First-principles data

KMoF4 (#127) by hybrid DFT (HSE06) => calculated Eg^dir 3.70 eV
Fe(OH)2F (C2) by BEEF-vdW => calculated Eg^dir 1.25 eV
caesium hexafluorohafnate (Cs2HfF6) (#225) by hybrid DFT (HSE06) => calculated Eg^dir 9.20 eV, volumetric mass density 4.45 g/cm³, signed distance to the hull of all other phases (positive above) 22 meV per atom
CsKGe2Cl6 (#225) by hybrid DFT (HSE06) => calculated Eg^dir 1.17 eV
Pb2TiVO6 (#107) by r2SCAN+U => calculated Eg^dir 1.84 eV
CsRbPt (#62) by DFT (PBE) => calculated Eg^dir 1.54 eV
KAl2S2I3 (#2), non-spin-polarized by DFT (PBE) => calculated Eg^dir 3.70 eV
BaW2O7 (#166) by hybrid DFT (HSE06) => calculated Eg^dir 6.10 eV, volumetric mass density 3.34 g/cm³